| crystal | symmetry | case | theory | remark | result |
|---|---|---|---|---|---|
| monoclinic zirconia | P2_1/c | arsenic interstitial | r2SCAN with HSE06 band edges | a lower state may be missing; an unsure finite-size correction; the host's gap may be too narrow | transition level above valence band (+5/+3) 1.31 eV; transition level below conduction band (+5/+3) 3.90 eV |
| amorphous In-Zn oxide (In:Zn = 1:3) | - | H atom (neighbours Zn at 1.61 Å (which has 3 O), Zn at 1.76 Å (4 O); nearest O at 2.67 and 2.73 Å; H at 1.84 Å) at an O vacancy holding two H (charge +1; as two H on metals; the missing O was bonded to 2 In and 2 Zn; nearest metals Zn at 1.8 Å, Zn at 2.4 Å, In at 2.5 Å, In at 2.6 Å and Zn at 2.7 Å) | HSE06 on r2SCAN geometries | a learned potential made the glass; the structure isn't a minimum in HSE06; this form is never the stable one in HSE06 | isotropic ¹H hyperfine coupling 174 MHz; principal ¹H hyperfine value (smallest in size) 171 MHz; principal ¹H hyperfine value (middle in size) 171 MHz; principal ¹H hyperfine value (largest in size) 179 MHz |
| gaseous YH(NHMe)2 | - | name: hydridobis(methylamido)yttrium | ωB97M-V//ωB97X-D3(BJ) | - | N 2p share of the orbital emptied by vertical ionization 79 %; H 1s share of the orbital emptied by vertical ionization 10 %; Y 4d share of the orbital emptied by vertical ionization 6 %; root-mean-square radius of the orbital emptied by vertical ionization 1.7 Å |
| vacancy-compensated Al-doped ZrO2 (monoclinic, P21/c) with 12.5% Al on cation sites and 3.12% vacancies on O sites | - | stress-free, one quasi-random Zr28Al4O62 cell | HSE06 hybrid DFT | not checked against measurements | shortest edge of the pseudocubic cell 5.084 Å; middle edge of the pseudocubic cell 5.173 Å; longest edge of the pseudocubic cell 5.273 Å |